When β-copper(I) iodide [No. 164] is calculated with r2SCAN+rVV10, the field gradient Vzz (Cu) is 0.098 ×10²¹ V/m², the field gradient's asymmetry (Cu) is 0.00, the quadrupole coupling size (Cu) is 0.520 MHz, the highest NQR line (Cu) is 0.260 MHz, the field gradient Vzz (I) is 19.3 ×10²¹ V/m² and the field gradient's asymmetry (I) is 0.00.
When monoclinic SrGa2UCl8 [No. 10] is calculated with r2SCAN+rVV10, the site moments (U) is 1.85 μB.